Simulation summary

PBE+U gives monoclinic Ta₄Mn₂K₂O₁₃ [C2/m, no. 12] a volume of 14.9 Å³/atom.
LDA predicts that Sc2Ge2Se5 [P-3m1] has a calculated smallest direct gap of 0.713 eV.
PBE+U gives Ni7PbO12 [R-3] a largest spin moment on one atom of 1.720 μB.
PBEsol predicts that orthorhombic VTi₂TaSi₄ [Pmm2, no. 25] (at p = 4 GPa) has a density of states within about 0.2 eV of the Fermi level of 0.571 states/eV per atom.